Pb$_{2}$CdSnTe$_{4}$ (No. 160), neutral cadmium on the tellurium site (next to 3 Cd and 3 Pb), 32-atom cell, from the pure elements; DFT (LDA) (remark: doubtful: it includes the strain energy of another functional's geometry); defect formation energy: 1.75 eV
CdZn$_{3}$S$_{3}$Se (No. 156), neutral vacant selenium site, 32-atom cell, from the pure elements; DFT (LDA) (remark: doubtful: it includes the strain energy of another functional's geometry); defect formation energy: 2.15 eV